First-principles data

rSCAN predicts that MgYAuGa in F-43m has a mean atomic volume of 20.3 Å3/atom.
DFT (r2SCAN) gives tetragonal Cd2SePo in I-42d a mean atomic volume of 33.3 Å3/atom.
vdW-DF predicts that tetragonal RuIn3 in P4_2/mnm (uniaxial strain ε = +0.8% along [110]) has a mean atomic volume of 24.8 Å3/atom.
PET-MAD-S 1.6 (machine-learned potential) gives tetragonal SrInAlTe4 in P4/nbm a mean atomic volume of 35.5 Å3/atom.
BEEF-vdW predicts that Cd3ZnS2Te2 in R3m has a mean atomic volume of 30.0 Å3/atom.
MACE-MPA-0 (machine-learned potential) predicts that NaO2Cl in C2/c (+1% uniaxial strain along [001]) has a mean atomic volume of 16.0 Å3/atom.
DFT (LDA) gives monoclinic LaSeO3Cl in P2_1/m a mean atomic volume of 22.5 Å3/atom.
DFT (PBEsol) predicts that monoclinic CaCdVO4 in Cm has a mean atomic volume of 13.4 Å3/atom.
SevenNet-0 (machine-learned potential) predicts that monoclinic CaPdF5 in C2/c has a mean atomic volume of 16.0 Å3/atom.
DFT (PBEsol) predicts that orthorhombic Zr2NbCo6Sn3 in Immm has a mean atomic volume of 14.7 Å3/atom.
SevenNet-l3i5 (machine-learned potential) predicts that monoclinic PbSnSTe in C2/m has a mean atomic volume of 29.6 Å3/atom.
DFT (r2SCAN) predicts that rhombohedral CuGaW2O6 in R3 (biaxial ε_∥ = +0.8%, (0001) plane) has a mean atomic volume of 10.5 Å3/atom.
r2SCAN+rVV10 gives trigonal Sc2Zr3N4 in P-3m1 a mean atomic volume of 13.0 Å3/atom.
hybrid DFT (HSE06) predicts that orthorhombic NbCoMo4 in Cmm2 has a mean atomic volume of 14.8 Å3/atom.
PET-OMAD-S (machine-learned potential) predicts that cubic BaO in F-43m has a mean atomic volume of 25.7 Å3/atom.
hybrid DFT (HSE06) predicts that tetragonal CaMnRhP2 in I-4m2 has a mean atomic volume of 15.1 Å3/atom.
MACE-MPA-0 (machine-learned potential) gives monoclinic YLuNb2O8 in C2 a mean atomic volume of 12.5 Å3/atom.
optB86b-vdW gives CaYAu2Li2 in Cm a mean atomic volume of 20.9 Å3/atom.
SevenNet-l3i5 (machine-learned potential) gives orthorhombic Nb3CoIr2Al6 in Cmmm (remark: doubtful: it relaxed to a cell whose proportions differ from the given one's by over 8%) a mean atomic volume of 15.1 Å3/atom.
PET-OMAD-S (machine-learned potential) predicts that rhombohedral CsNa2ScCl6 in R3 has a mean atomic volume of 28.0 Å3/atom.
hybrid DFT (HSE06) predicts that ZrHfNi2Ge4 in P4mm has a mean atomic volume of 15.9 Å3/atom.
DFT (r2SCAN) predicts that rhombohedral FrRhF6 in R-3 (remark: doubtful: two programs disagree under PBEsol) has a mean atomic volume of 18.3 Å3/atom.
BLYP predicts that monoclinic Mg2Zn3S3Se2 in Cm has a mean atomic volume of 24.2 Å3/atom.
hybrid DFT (HSE06) gives monoclinic MgYNi2Ga2 in C2/m a mean atomic volume of 16.8 Å3/atom.